DFT results

an antiparallel bilayer of GaSe-type AlTe in AbbA BaaB stacking, sites lettered from the bottom, anions in capitals by rev-vdW-DF2 (remark: not checked against measurements) => interlayer shear mode of rigid layers 13.0 cm-1, interlayer breathing mode of rigid layers 25.0 cm-1